Computed values

RuY3Ba in Pmma, #51, (001) slab, 6.6 Å thick film by r2SCAN+SOC → γ_surf 0.58 J/m²
V7Rh in Im-3m, neutral V vacancy (next to 2 Rh and 6 V), 32-atom cell by DFT (LDA) → electronic DOS in a window of about ±0.4 eV centered on the Fermi energy 1.279 states/eV per atom